[r2SCAN+rVV10] germanium-antimony-selenium glass (29 at.% Ge, 20 at.% Sb and 51 at.% Se) (remark: a learned potential made the glass): high-frequency dielectric constant ε_∞ = 11.7, static dielectric constant = 24.8
[r2SCAN+rVV10] (Hf0.64Ti0.36)O2 glass (remark: a learned potential made the glass): harmonic heat capacity at 500 K = 0.406 J/(g K), harmonic heat capacity at 600 K = 0.420 J/(g K)
[r2SCAN+rVV10] amorphous As40Ge20Se40 (remark: a learned potential made the glass): harmonic heat capacity at 500 K = 0.321 J/(g K), harmonic heat capacity at 600 K = 0.323 J/(g K)
[r2SCAN+rVV10] Mg20Zr20O60 glass (remark: a learned potential made the glass; this method failed its lab check; its conductivities tend to be low): thermal conductivity (Allen-Feldman, 600 K) = 1.30 W/m·K